transition-state theory on rev-vdW-DF2//r2SCAN+rVV10 run on amorphous HfO2 with 6.7 F per nm², reaction MoCl5 → MoCl4* + Cl*, 1.19 nm² cell, gas at 10 Pa (remark: this method missed its lab check on sticking probabilities; a lower path may exist; one patch of a glass that a learned potential made; the slab has a lower form) finished: activation energy for reaction out of the adsorbed state from the Arrhenius equation at 250 °C = 0.14 eV, log10 of the first-order rate constant for reaction of the adsorbed species, in s⁻¹, at 250 °C = 10.9, log10(k_rev/s⁻¹) at 250 °C = 7.0, log10 of forward reaction events per site per second at 250 °C, disregarding the reverse reaction = 4.1